Simulation summary

Within HSE06 on r2SCAN geometries, Mo substituting for Si at the C-core basal-plane 90° Shockley partial in carborundum (SiC) (P63mc) (4H polytype, Burgers vector 1/3⟨1-100⟩, line along ⟨11-20⟩, glide plane (0001), core structure: glide set, with the double-period reconstruction, one defect per 12.3 Å of line) (remark: the same calculation in r2SCAN missed its lab check in Si) is found to have a binding energy to the dislocation (positive if they attract, Fermi level 0.49 eV above the valence band) of 1.18 eV and a binding energy to the dislocation (positive if they attract, Fermi level 2.91 eV above the valence band) of 2.45 eV.
Ga-site B at an a-type TED in gallium mononitride (GaN) (P63mc) (Burgers vector 1/3⟨11-20⟩, line along [0001], glide plane (1-100), core structure: 8 ring, one defect per 10.4 Å of line) was studied in DFT-r2SCAN (remark: this method missed its lab check in Si), where its binding energy to the dislocation (positive if they attract, Fermi level 0.5 eV above the valence band) equals 3.69 eV and its binding energy to the dislocation (positive if they attract, Fermi level 2.03 eV above the valence band) equals 3.69 eV.